First-principles data

Q: What does LDA give for CdPbSnTe₃ [P3m1] (biaxially strained by +1.2% in the (0001) plane)?
A: The D(E) averaged from about 0.2 eV below to about 0.2 eV above EF is 0.086 states/eV per atom.

Q: What does LDA give for CaHfN₂ [Imma] (P1̄ atomic arrangement) (remark: doubtful: it includes the strain energy of another functional's geometry)?
A: The total-energy difference E − E(ordered R3̄m) is 149.2 meV per atom.

Task: estimate the mBEEF result for Ta5In11 [P4mm] (remark: doubtful: it includes the strain energy of another functional's geometry).
Answer: formation energy per atom 0.25 eV/atom

Task: estimate the PBEsol result for Pt₈Sn [I4/mmm] (biaxially strained by +1.6% in the (110) plane).
Answer: theoretical energy gap 0.00 eV

Q: What does HSE06 give for AgAsCaS₄ [C2]?
A: The formation energy per atom is -0.69 eV/atom.

Task: estimate the PBEsol result for Ni2AgCu5 [C2/m] (+3% uniaxial strain along [001], other dimensions held).
Answer: D(E) averaged from about 0.2 eV below to about 0.2 eV above EF 0.573 states/eV per atom, largest local magnetic moment (spin contribution) 0.040 μB, ΔE vs. the undeformed cell 8.500 meV per atom and longitudinal stress in uniaxial tension (+) or compression (−) 7.412 GPa

Task: estimate the AM05 result for As₂Mg₄PRb [P4/mmm].
Answer: K0 26 GPa

Q: What does r2SCAN give for BaP₂Ti [R3̄m] (lattice fixed to that of BaHfP₂)?
A: The Debye temperature from elastic wave velocities is 334.5 K.

Q: What does M06-SX give for Ba₃O₉PbSn₂ [P3̄m1]?
A: The theoretical lowest direct bandgap is 2.256 eV.

Task: estimate the HSE06 result for NaRhS₂ [P3̄m1].
Answer: C13 39.62 GPa, C33 104.0 GPa, C44 29.63 GPa, isotropic Poisson ratio (VRH) 0.271, longitudinal acoustic velocity (polycrystalline average) 5.412 km/s and transverse elastic wave velocity in the polycrystal 3.032 km/s

Task: estimate the HSE06 result for Mg3S2Se [R3m].
Answer: theoretical lowest direct bandgap 3.809 eV

Q: What does LDA give for PbS₂ [P4₂/nmc] (remark: doubtful: it relaxed to a cell whose proportions differ from the given one's by over 8%)?
A: The K0 is 43 GPa.

Task: estimate the PBEsol result for As₄GaIn₃ [I4/mmm] (biaxially strained by -0.8% in the (001) plane).
Answer: D(E) averaged from about 0.2 eV below to about 0.2 eV above EF 0.540 states/eV per atom, ΔE vs. the undeformed cell 1.600 meV per atom and average in-plane stress (tensile positive) -1.462 GPa

Q: What does r2SCAN give for GeMgNSr₂ [P2₁/m]?
A: The average volume per atom is 24.5 Å³ per atom.

Task: estimate the r²SCAN+rVV10 result for Mo₂O₈TaTi [P6̄m2].
Answer: D(E) averaged from about 0.4 eV below to about 0.4 eV above EF 0.219 states/eV per atom, spin polarisation of the electronic states near the Fermi level -27.23 % and largest local magnetic moment (spin contribution) 0.471 μB

Task: estimate the SevenNet-0 (machine-learned potential) result for BaCu₂MgP₂ [P3̄m1].
Answer: lowest zone-centre optic mode frequency (negative when imaginary) 69.33 1/cm